Si₂V₃W₃ (space group R32) by r²SCAN -> number of 3d electrons per vanadium atom in filled states 4.0, occupied V 3d band center relative to the Fermi level -2.04 eV, number of 5d electrons per tungsten atom in filled states 5.1, occupied W 5d band center relative to the Fermi level -2.86 eV, number of 3p electrons per silicon atom in filled states 3.0, occupied Si 3p band center relative to the Fermi level -4.26 eV